DFT results

Q: What does r2SCAN give for PaNdO4 (P4/mmm, No. 123)?
A: The heat of formation is -3.9 eV atom⁻¹.

Q: What does r2SCAN+rVV10 give for RbAsS6 (Pc, No. 7) (non-spin-polarized)?
A: The heat of formation is -0.4 eV atom⁻¹.

Q: What does r2SCAN+U give for V3LaCa4O13 (P-3, No. 147)?
A: The heat of formation is -3.1 eV atom⁻¹.

Q: What does r2SCAN+rVV10 give for Re2NiZn2TeO14 (P-31c, No. 163)?
A: The heat of formation is -1.5 eV atom⁻¹.

Task: estimate the r2SCAN result for Ga2Pt3Si4 (C2/m, No. 12).
Answer: heat of formation -0.6 eV atom⁻¹

Q: What does r2SCAN+rVV10 give for VAg2CsSe4 (Ama2, No. 40)?
A: The heat of formation is -0.7 eV atom⁻¹.

Task: estimate the r2SCANh result for Sr2AgAsI2 (P63/mmc).
Answer: heat of formation -1.5 eV atom⁻¹

Task: estimate the r2SCAN+rVV10 result for ordered Mg0.2Hg0.8Se0.1S0.9 (P1, No. 1).
Answer: heat of formation -0.4 eV atom⁻¹

Task: estimate the r2SCAN result for Mo3GaSi5 (Fmm2).
Answer: heat of formation -0.4 eV atom⁻¹

Task: estimate the r2SCAN result for AlBeHgCuTe4 (I-4, No. 82).
Answer: heat of formation -0.4 eV atom⁻¹

Q: What does r2SCAN give for YAP (yttrium orthoaluminate)?
A: The heat of formation is -3.6 eV atom⁻¹.
As measured, YAlO3 (Pnma) has a formation enthalpy of -1813.4 kJ/mol (perovskite, 298 K).

Task: estimate the r2SCAN+D4 result for Pt5Te7 (P3m1, No. 156).
Answer: heat of formation -0.3 eV atom⁻¹

Task: estimate the r2SCAN+D4 result for Y3C (C2/m, No. 12).
Answer: heat of formation -0.3 eV atom⁻¹

Task: estimate the r2SCAN result for ordered Na0.2Li0.8H (R-3m, No. 166).
Answer: heat of formation -0.4 eV atom⁻¹

Task: estimate the r2SCAN result for Ti5Zn2N4 (R-3m, No. 166) (non-spin-polarized).
Answer: heat of formation -1.5 eV atom⁻¹

Q: What does r2SCAN give for ThNi2Si2C (I4/mmm)?
A: The heat of formation is -0.6 eV atom⁻¹.